Simulation summary

Compound  Symmetry  Case  Theory  Remark  Result
perovskite BaTiO3 with 3 Hf for Ti in 8 formula units  -  one quasi-random cell, stress-free, space group Cm, pseudocubic axes a ≤ b ≤ c  LDA  not checked against measurements  unit-cell edge length a 3.995 angstrom; lattice parameter b 4.041 angstrom; length of lattice vector c 4.041 angstrom; V/Z 65.23 Å^3; average bond angle at anions shared by neighboring octahedra 174.6 °; maximum deviation of the cell angles from 90° 0.2 °
wurtzite GaN with Ti on 18.8% of the cation sites and compensating vacancies on 6.25% of the cation sites  -  stress-free, one quasi-random Ga36Ti9N48 cell  HSE  not checked against measurements  unit-cell edge length a 3.218 angstrom; unit-cell dimension along the c axis 5.151 angstrom
periodic (110) heterostructure of rutile-structured TiO2 and HfO2  -  alternating 1 and 1 cation layers, stress-free, space group Pm, axes of the ideal rutile cell with a ≤ b  GGA-PBEsol  not checked against measurements  unit-cell edge length a 4.743 angstrom; lattice parameter b 4.743 angstrom; length of lattice vector c 3.103 angstrom; V/Z 34.88 Å^3; maximum deviation of the cell angles from 90° 1.4 °
Ruddlesden-Popper Sr2TiO4 supercell (4 f.u.) in which Zr replaces 2 of the Ti atoms  -  lowest arrangement found, stress-free, space group P21/c, the ideal Ruddlesden-Popper cell's axes a ≤ b  GGA-PBEsol  not checked against measurements  unit-cell edge length a 4.004 angstrom; lattice parameter b 4.004 angstrom; length of lattice vector c 12.483 angstrom; V/Z 100.05 Å^3; average bond angle at anions shared by neighboring octahedra 173.3 °
polar orthorhombic ZrO2 whose cation sites are 3.12% La and 3.12% Al, with 1.56% of the O sites vacant to compensate  -  fully relaxed, single Zr30LaAlO63 SQS  GGA-PBEsol  not checked against measurements  unit-cell edge length a 5.256 angstrom; lattice constant b 5.040 angstrom; unit-cell dimension along the c axis 5.089 angstrom
Ba3Zr2O7 (Ruddlesden-Popper)  -  (001) film at 0% biaxial strain, space group Cmcm, the ideal Ruddlesden-Popper cell's axes a ≤ b  GGA-PBEsol  not checked against measurements; functionals give different space groups  unit-cell edge length a 4.182 angstrom; lattice parameter b 4.182 angstrom; length of lattice vector c 21.642 angstrom; V/Z 189.23 Å^3; average bond angle at anions shared by neighboring octahedra 175.5 °
Pt5TlAs  P4/mmm  -  r²SCAN  -  lattice parameter along the a axis 4.034 angstrom; length of lattice vector c 7.202 angstrom
polar orthorhombic ZrO2 (No. 29) with Y on 6.25% of cation sites, filling adjacent cation planes perpendicular to the b axis one after another, and compensating vacancies on 1.56% of O sites  -  no applied stress or strain, modeled with a Zr30Y2O63 cell  HSE  not checked against measurements  unit-cell edge length a 5.280 angstrom; lattice constant b 5.073 angstrom; unit-cell dimension along the c axis 5.109 angstrom
B3-type AlN with cation-site occupancies of 16.7% Li and 16.7% V  -  fully relaxed, single Al32Li8V8N48 SQS  GGA-PBEsol  not checked against measurements; an electronic state is unsure  unit-cell edge length a 4.408 angstrom
yttrium-doped wurtzite Zn0.67Mg0.33O (8.33% of the cation sites) with 4.17% compensating cation vacancies  -  fully relaxed, single Zn26Mg16Y4O48 SQS  HSE  not checked against measurements  unit-cell edge length a 3.282 angstrom; unit-cell dimension along the c axis 5.195 angstrom
wurtzite GaN alloyed with Y at 16.7% of the cation sites  -  (0001) film, in-plane biaxial strain +2%, a single quasi-random Ga40Y8N48 configuration  r²SCAN+rVV10  not checked against measurements  unit-cell edge length a 3.350 angstrom; unit-cell dimension along the c axis 5.163 angstrom
Zr-substituted perovskite SrTiO3 (1 Zr on Ti sites per 4 formula units)  -  (001) layer strained to match LaNiO3 in plane, space group P4, pseudocubic setting with a ≤ b  r²SCAN+rVV10  not checked against measurements; for one orientation of the dopants  unit-cell edge length a 3.806 angstrom; lattice parameter b 3.806 angstrom; length of lattice vector c 4.114 angstrom; V/Z 59.58 Å^3; average bond angle at anions shared by neighboring octahedra 165.4 °
layered hexagonal (held flat) AlN with Gd on 33.3% of the cation sites  -  stress-free, one quasi-random Al32Gd16N48 cell  LDA  not checked against measurements  unit-cell edge length a 3.514 angstrom; unit-cell dimension along the c axis 4.555 angstrom
polar orthorhombic (Pca21) HfO2 with Nd on 18.8% of the cation sites and compensating vacancies on 4.69% of the O sites  -  stress-free, one quasi-random Hf26Nd6O61 cell  HSE  not checked against measurements; the polar phase is strongly distorted  unit-cell edge length a 5.283 angstrom; lattice constant b 5.133 angstrom; unit-cell dimension along the c axis 5.179 angstrom
layered hexagonal GaN doped with 33.3 cat% Y, held flat  -  pinned to the wurtzite polymorph's (0001) surface mesh, biaxial in-plane strain of +1%, cation disorder from a single Ga32Y16N48 SQS  GGA-PBEsol  not checked against measurements  unit-cell edge length a 3.431 angstrom; unit-cell dimension along the c axis 5.025 angstrom
(Mg, Zr)-codoped w-AlN with Mg on 8.33% and Zr on 8.33% of cation sites  -  (0001) film, in-plane biaxial strain -3%, a single quasi-random Al40Mg4Zr4N48 configuration  GGA-PBEsol  not checked against measurements  unit-cell edge length a 3.087 angstrom; unit-cell dimension along the c axis 5.122 angstrom